First-principles data

single O vacancy near where Al2O3 meets the As-terminated (001) face of In0.5Ga0.5As, 5.2 Å into the amorphous Al2O3 from interface 2, the lower As-terminated (001) face of In0.5Ga0.5As against Al2O3, at a site bonded to 3 Al by HSE06 hybrid DFT (remark: one site in one model; shallow levels aren't counted) → q (E_VBM ≤ EF ≤ E_CBM, In0.5Ga0.5As) 0.00 e